DFT results

crystal; space group; case; observed; theory; bulk modulus [GPa]
B1 mercuric sulfide; -; on the lattice of CdS; unstrained HgS (α (cinnabar), P3121): bulk modulus 19.4 GPa (298 K); MACE-MPA-0 (machine-learned potential); 85
AsSbSeTe2; R3m; -; -; MACE-MPA-0+D3(BJ) (machine-learned potential); 25